First-principles data

compound	space group	method	result
Al₂Ir₂Fe₂TaTi	P4̄m2	r2SCAN	magnetic moment 0.0 μB/atom
Ga₈Ag₂Mg	C2/m	r2SCAN	unscreened intraband plasma energy 5.49 eV; minimum principal-axis bare plasma energy ħω_p,min 4.69 eV; energy of the lowest plasmon mode 12.73 eV; plasmonic quality factor −ε1/ε2 at 633 nm 0.69; solar absorptance of an opaque sample 25 %; luminous transmittance of a 10 nm thick film 16 %
SrHfP₂O₈	C2/c	r2SCAN	electron band mass 3.40 mₑ
YLaS₂	P4/mmm	r2SCAN	orbital-resolved DOS at EF for La 5d (eV⁻¹ per La atom) 0.71; orbital-resolved DOS at EF for La 4f (eV⁻¹ per La atom) 0.21; orbital-resolved DOS at EF for Y 4d (eV⁻¹ per Y atom) 0.94; orbital-resolved DOS at EF for S 3p (eV⁻¹ per S atom) 0.071